binary-encounter-Bethe (BEB) theory on G0W0 levels//ωB97X-D3(BJ) predicts that gaseous Ge(NHMe)(NEtMe) (name: (ethylmethylamido)(methylamido)germanium) (remark: not checked against measurements) has a total ionization cross section at an incident electron energy of 70 eV of 21.2 Å², a total ionization cross section at an incident electron energy of 100 eV of 20.4 Å², a total ionization cross section at an incident electron energy of 200 eV of 15.9 Å², a total ionization cross section at an incident electron energy of 500 eV of 9.17 Å² and a total ionization cross section at an incident electron energy of 1000 eV of 5.52 Å².

binary-encounter-Bethe (BEB) theory on G0W0 levels//ωB97X-D3(BJ) predicts that gaseous NiF(dmap) (name: (1-dimethylamino-2-propoxo)fluoronickel) (remark: not checked against measurements) has a total ionization cross section at an incident electron energy of 70 eV of 21.2 Å², a total ionization cross section at an incident electron energy of 100 eV of 21.7 Å², a total ionization cross section at an incident electron energy of 200 eV of 18.7 Å², a total ionization cross section at an incident electron energy of 500 eV of 11.9 Å² and a total ionization cross section at an incident electron energy of 1000 eV of 7.43 Å².

binary-encounter-Bethe (BEB) theory on G0W0 levels//ωB97X-D3(BJ) predicts that gaseous Ru(allyl)Br(CO)2 (name: (allyl)bromodicarbonylruthenium) (remark: not checked against measurements) has a total ionization cross section at an incident electron energy of 70 eV of 24.2 Å², a total ionization cross section at an incident electron energy of 100 eV of 23.6 Å², a total ionization cross section at an incident electron energy of 200 eV of 18.9 Å², a total ionization cross section at an incident electron energy of 500 eV of 11.3 Å² and a total ionization cross section at an incident electron energy of 1000 eV of 6.85 Å².

binary-encounter-Bethe (BEB) theory on G0W0 levels//ωB97X-D3(BJ) gives gaseous GeH2I2 (name: diiodogermane) (remark: not checked against measurements) a total ionization cross section at an incident electron energy of 70 eV of 15.1 Å², a total ionization cross section at an incident electron energy of 100 eV of 13.7 Å², a total ionization cross section at an incident electron energy of 200 eV of 9.83 Å², a total ionization cross section at an incident electron energy of 500 eV of 5.33 Å² and a total ionization cross section at an incident electron energy of 1000 eV of 3.12 Å².

binary-encounter-Bethe (BEB) theory on G0W0 levels//ωB97X-D3(BJ) gives gaseous SiH2(NCO) (name: dihydrido(isocyanato)silicon) (remark: not checked against measurements) a total ionization cross section at an incident electron energy of 70 eV of 8.56 Å², a total ionization cross section at an incident electron energy of 100 eV of 8.39 Å², a total ionization cross section at an incident electron energy of 200 eV of 6.75 Å², a total ionization cross section at an incident electron energy of 500 eV of 4.01 Å² and a total ionization cross section at an incident electron energy of 1000 eV of 2.44 Å².

binary-encounter-Bethe (BEB) theory on Hartree-Fock orbitals with an ωB97M-V threshold gives gaseous La(vinyl)3 (name: trivinyllanthanum) (remark: not checked against measurements) a total ionization cross section at an incident electron energy of 70 eV of 20.5 Å², a total ionization cross section at an incident electron energy of 100 eV of 19.6 Å², a total ionization cross section at an incident electron energy of 200 eV of 15.2 Å², a total ionization cross section at an incident electron energy of 500 eV of 8.79 Å² and a total ionization cross section at an incident electron energy of 1000 eV of 5.29 Å².

binary-encounter-Bethe (BEB) theory on G0W0 levels//ωB97X-D3(BJ) gives gaseous NiHI (name: hydridoiodonickel) (remark: not checked against measurements) a total ionization cross section at an incident electron energy of 70 eV of 9.16 Å², a total ionization cross section at an incident electron energy of 100 eV of 8.77 Å², a total ionization cross section at an incident electron energy of 200 eV of 7.05 Å², a total ionization cross section at an incident electron energy of 500 eV of 4.36 Å² and a total ionization cross section at an incident electron energy of 1000 eV of 2.74 Å².

binary-encounter-Bethe (BEB) theory on G0W0 levels//ωB97X-D3(BJ) gives gaseous SnCl2(NCMe) (name: (acetonitrile)dichlorotin) (remark: not checked against measurements) a total ionization cross section at an incident electron energy of 70 eV of 17.7 Å², a total ionization cross section at an incident electron energy of 100 eV of 16.9 Å², a total ionization cross section at an incident electron energy of 200 eV of 12.9 Å², a total ionization cross section at an incident electron energy of 500 eV of 7.38 Å² and a total ionization cross section at an incident electron energy of 1000 eV of 4.42 Å².